{"compound": "amorphous InGaZnO4 (cooled at 3 K/ps)", "system": "Ga atom (bonded to 4 O; 3.69 Å from the defect) at an O vacancy holding one H (charge +1; as H on metal; the missing O was bonded to 1 Ga and 2 Zn; nearest metals Ga at 1.5 Å, Zn at 2.0 Å, Zn at 2.6 Å, Ga at 2.9 Å and Ga at 2.9 Å)", "method": "r2SCAN", "remark": "such values missed their lab check; a learned potential made the glass; includes a lasting rearrangement of the glass; the sign means little, as η is near 1", "NQCC C_Q for Ga-71 [MHz]": -9.7, "electric-field-gradient (EFG) asymmetry η": 0.98}
{"compound": "a-In–Ga–Zn–O with cation ratio In:Ga:Zn = 2:1:1", "system": "Ga atom (bonded to 5 O; to 4 O without the defect; 2.57 Å from the defect) at interstitial H (charge -1; as a hydroxyl; nearest metals In at 2.5 Å, Zn at 2.6 Å, Ga at 2.6 Å, In at 2.6 Å and In at 3.0 Å)", "method": "r2SCAN", "remark": "such values missed their lab check; a learned potential made the glass; it may ionize in a larger cell; metals trap two of the electrons, and in HSE06 such forms are almost never as stable as charge +1; includes a lasting rearrangement of the glass", "NQCC C_Q for Ga-71 [MHz]": 16.1, "electric-field-gradient (EFG) asymmetry η": 0.66}
{"compound": "amorphous In-Ga-Zn oxide (In:Ga:Zn = 1:3:2)", "system": "Ga atom (bonded to 4 O at 1.82 to 1.99 Å), defect-free, quenched sample 5", "method": "LAK on r2SCAN geometries", "remark": "such values missed their lab check; a learned potential made the glass", "NQCC C_Q for Ga-71 [MHz]": 25.5}
{"compound": "a-Ga2O3", "system": "Ga atom (bonded to 5 O at 1.87 to 2.01 Å) (the lower in coupling of 2 such), quenched, defect-free, sample ID 2", "method": "r2SCAN", "remark": "such values missed their lab check; a learned potential made the glass", "NQCC C_Q for Ga-71 [MHz]": 20.0, "electric-field-gradient (EFG) asymmetry η": 0.23}
{"compound": "amorphous In-Ga-Zn oxide (In:Ga:Zn = 1:4:1)", "system": "Ga atom (bonded to 4 O; 3.41 Å from the defect) at an O vacancy holding two H (charge 0; as two H on metals; the missing O was bonded to 3 Ga; nearest metals Ga at 1.8 Å, Ga at 2.0 Å, Ga at 2.4 Å, Ga at 2.8 Å and Zn at 3.2 Å)", "method": "HSE06 on r2SCAN geometries", "remark": "such values missed their lab check; a learned potential made the glass", "NQCC C_Q for Ga-71 [MHz]": -10.4}
{"compound": "amorphous In-Ga-O with In:Ga = 1:1", "system": "Ga atom (bonded to 5 O at 1.90 to 1.99 Å), quenched, defect-free, sample ID 2", "method": "HSE06 on r2SCAN geometries", "remark": "such values missed their lab check; a learned potential made the glass", "NQCC C_Q for Ga-71 [MHz]": 14.3}
{"compound": "a-In–Ga–Zn–O with cation ratio In:Ga:Zn = 1:2:1", "system": "Ga atom (bonded to 4 O at 1.85 to 1.91 Å), quenched, defect-free, sample ID 3", "method": "HSE06 on r2SCAN geometries", "remark": "such values missed their lab check; a learned potential made the glass", "NQCC C_Q for Ga-71 [MHz]": 19.6}
{"compound": "a-In–Ga–Zn–O with cation ratio In:Ga:Zn = 1:3:6", "system": "Ga atom (with a share of the trapped electrons; neighbours O at 1.79, 1.85, 1.87 and 1.93 Å; nearest metal In at 3.05 Å; 2.28 Å from the defect) at an O vacancy (charge 0; the missing O was bonded to 2 In, 1 Ga and 1 Zn; nearest metals Zn at 1.8 Å, In at 1.8 Å, Ga at 2.3 Å, In at 2.6 Å and Zn at 3.3 Å)", "method": "LAK on r2SCAN geometries", "remark": "such values missed their lab check; a learned potential made the glass; it may ionize in a larger cell", "NQCC C_Q for Ga-71 [MHz]": 31.8, "electric-field-gradient (EFG) asymmetry η": 0.44}